{"formula": "HfNI", "case": "sheet", "xc": "HSEsol", "calculated direct gap E_g,dir [eV]": 2.942}
{"formula": "YAgTe2", "sg": "P-421m", "case": "+1% uniaxial strain along [110]", "xc": "PBEsol", "remark": "doubtful", "⟨ε_∞⟩": 12.10, "polarization-averaged long-wavelength refractive index": 3.479}
{"formula": "CoFeNiPd", "sg": "No. 47", "xc": "PET-OMat-S (machine-learned potential)", "Hill shear modulus [GPa]": 82.88, "Young's modulus E in the Hill approximation [GPa]": 215.5}
{"formula": "AlIn2Lu", "sg": "No. 123", "xc": "PET-MAD-S 1.6 (machine-learned potential)", "Hill shear modulus [GPa]": 35.36, "Young's modulus E in the Hill approximation [GPa]": 89.78, "elastic stiffness coefficient c11 [GPa]": 105.1, "elastic stiffness coefficient c12 [GPa]": 47.66, "elastic stiffness coefficient c13 [GPa]": 43.85, "elastic stiffness coefficient c33 [GPa]": 103.5}
{"formula": "ReTe4W", "sg": "No. 187", "xc": "rev-vdW-DF2", "heat of formation [eV per atom]": 0.1}
{"formula": "Sr2HfZrO6", "sg": "P4/m", "xc": "MACE-MPA-0+D3(BJ) (machine-learned potential)", "elastic stiffness coefficient c44 [GPa]": 91.03, "ν_H": 0.243, "speed of sound (longitudinal, polycrystalline) [km s⁻¹]": 6.605, "aggregate shear-wave velocity V_S [km s⁻¹]": 3.847, "Debye temperature derived from elastic moduli [K]": 527.9}
{"formula": "Co2NiRuSi8", "sg": "No. 160", "case": "under 5 GPa", "xc": "PBEsol", "cell volume per atom [Å³/atom]": 13}
{"formula": "B2 AlCo", "sg": "Pm-3m", "xc": "SCAN", "D(E) averaged from about 0.2 eV below to about 0.2 eV above E_F [states/eV per atom]": 0.354, "average Fermi velocity [10⁵ m/s]": 3.216}
{"formula": "S4Se4Sn3Ti", "sg": "No. 156", "case": "under biaxial strain of -0.75% in the (0001) plane", "xc": "LDA", "remark": "doubtful: the gap is so narrow that the bands may be crossed or inverted", "calculated direct gap E_g,dir [eV]": 0.226}
{"formula": "AgCuCl2", "sg": "P3m1", "case": "+3.6% biaxial strain in the (0001) plane", "xc": "HSE06", "calculated direct gap E_g,dir [eV]": 2.117}
{"formula": "HfO4Sn", "sg": "No. 65", "case": "uniaxial [010] strain of -1.5%", "xc": "PBE", "lowest Γ-point phonon frequency excluding acoustic modes (imaginary reported as negative) [cm^-1]": 113.5}
{"formula": "zinc-blende InSb", "sg": "No. 216", "case": "uniaxial [111] strain of -1%", "xc": "PBE+D3", "lowest Γ-point phonon frequency excluding acoustic modes (imaginary reported as negative) [cm^-1]": 171.9}
{"formula": "Co3PtSi4", "sg": "No. 38", "xc": "MACE-MPA-0 (machine-learned potential)", "cell volume per atom [Å³/atom]": 12}
{"formula": "FeMnNi6", "sg": "No. 25", "xc": "revPBE", "D(E) averaged from about 0.2 eV below to about 0.2 eV above E_F [states/eV per atom]": 0.962, "spin polarization P close to the Fermi level [%]": -44.73, "largest on-site spin moment [μ_B]": 2.994}
{"formula": "ordered Ge0.5Si0.5O2", "sg": "No. 82", "case": "constrained to the SnSiO4 lattice", "xc": "PBE", "remark": "without LO-TO splitting", "top zone-centre optical mode [cm^-1]": 973}
{"formula": "Br2CuNa", "sg": "No. 166", "xc": "r2SCAN", "conduction-band effective mass [m_0]": 0.27}
{"formula": "AlSiTi3", "sg": "No. 221", "xc": "PET-MAD-S 1.6 (machine-learned potential)", "bulk modulus B [GPa]": 108}
{"formula": "NbSi6Ta2", "sg": "No. 21", "case": "under biaxial strain of -1.5% in the (001) plane", "xc": "PBEsol", "cell volume per atom [Å³/atom]": 14}
{"formula": "Cu2MgO3", "sg": "No. 156", "experiment": "Cu2MgO3 (Pmmn): ordered moment 0.32 μB (for Cu, very low temperature)", "xc": "PBE", "largest on-site spin moment [μ_B]": 0.264}
{"formula": "AlCFe3", "sg": "No. 221", "case": "constrained to the Ti3AlC lattice", "xc": "PBE", "D(E) averaged from about 0.2 eV below to about 0.2 eV above E_F [states/eV per atom]": 1.157, "spin polarization P close to the Fermi level [%]": -64.81, "largest on-site spin moment [μ_B]": 2.235}
{"formula": "Cd3MgCo2O6", "sg": "P31m", "xc": "PET-OMat-S (machine-learned potential)", "remark": "not the ground state", "bulk modulus B [GPa]": 103}
{"formula": "PbSi7C8", "sg": "P3m1", "xc": "LDA", "cell volume per atom [Å³/atom]": 11}
{"formula": "Ba2O6ScTa", "sg": "No. 123", "case": "under biaxial strain of +1.5% in the (110) plane", "xc": "PBE", "cell volume per atom [Å³/atom]": 15}
{"formula": "MoPt", "sg": "No. 187", "xc": "WC", "D(E) averaged from about 0.2 eV below to about 0.2 eV above E_F [states/eV per atom]": 0.756, "average Fermi velocity [10⁵ m/s]": 5.685}